WSTe (No. 1), As(Te) defect (site 1 of 4), sublattice concentration 1/8 | DFT-r2SCAN (remark: doubtful: it includes the strain energy of another functional's geometry) | energy of substitution 0.47 eV
Y4SnPTe2 (P2/m), Se substituting for Te (site 1 of 2), 1 in 8 | DFT-r2SCAN | energy of substitution -0.52 eV
cubic Laves phase Cr₂Nb, Au(Nb) defect, sublattice concentration 1/8 | DFT-r2SCAN | energy of substitution 0.70 eV
δ-Al₃Pd₂, Co(Pd) defect, sublattice concentration 1/18 | vdW-DF-cx (remark: doubtful: it includes the strain energy of another functional's geometry) | energy of substitution 0.62 eV
SnPSe₃ (No. 14), Si(Sn) defect, sublattice concentration 1/8 | DFT-r2SCAN | energy of substitution 1.37 eV
CuSn2 (Fm-3m), Pb substituting for Sn, 1 in 16 | DFT-r2SCAN (remark: doubtful: it includes the strain energy of another functional's geometry) | energy of substitution 0.12 eV
NiTi₃Zr₃Sb₂ (No. 157), vanadium atom occupying a titanium lattice site, sublattice concentration 1/9 | DFT-r2SCAN | energy of substitution 0.66 eV
eulytite (bismuth orthosilicate), Ag(Si) defect, sublattice concentration 1/6 | r2SCAN+rVV10 | energy of substitution 11.76 eV